Computed values

We ran r²SCAN with a full core hole on an O atom (neighbours Ga at 1.82 Å (which has 4 O), Ga at 1.92 Å (5 O), Ga at 1.98 Å (5 O)) in amorphous Ga-Zn oxide (Ga:Zn = 5:1) (defect-free, quenched sample 6, 1 eV broadening, energy scale calibrated to ZnO's measured peak) (remark: not checked against measurements; a learned potential made the glass) and found that its absolute height of the 1st of 3 peaks in the oxygen K-edge absorption spectrum is 1.09 Mb, its peak absorption cross section at the oxygen K edge (2nd peak out of 3) is 0.92 Mb and its O K-edge XAS peak height (absolute cross section, 3rd of 3 peaks) is 0.54 Mb.
When an O atom (neighbours Ga at 1.83 Å (which has 4 O), In at 2.14 Å (6 O), Zn at 2.15 Å (4 O), In at 2.59 Å (5 O)) in low-density amorphous InGaZnO4 (5.53 g/cm³) (defect-free, quenched sample 7, 1 eV broadening, energy scale calibrated to ZnO's measured peak) is calculated with r²SCAN with a full core hole (remark: not checked against measurements; a learned potential made the glass), the absolute height of the 1st of 3 peaks in the oxygen K-edge absorption spectrum is 0.99 Mb, the peak absorption cross section at the oxygen K edge (2nd peak out of 3) is 0.96 Mb and the O K-edge XAS peak height (absolute cross section, 3rd of 3 peaks) is 0.35 Mb.
When an O atom (of a hydroxyl; neighbours Zn at 2.08 Å (which has 5 O), In at 2.23 Å (6 O), In at 2.28 Å (7 O); H at 0.973 Å; 0.97 Å from the defect) at interstitial H (charge +1; as a hydroxyl; nearest metals Zn at 2.5 Å, In at 2.7 Å, Zn at 2.7 Å, In at 2.8 Å and Ga at 3.1 Å) in amorphous In-Ga-Zn oxide (In:Ga:Zn = 2:3:1) (1 eV broadening, energy scale calibrated to ZnO's measured peak) is calculated with LAK with a full core hole on r²SCAN geometries (remark: not checked against measurements; a learned potential made the glass; includes a lasting rearrangement of the glass), the absolute height of the 1st of 2 peaks in the oxygen K-edge absorption spectrum is 1.27 Mb and the peak absorption cross section at the oxygen K edge (2nd peak out of 2) is 0.46 Mb.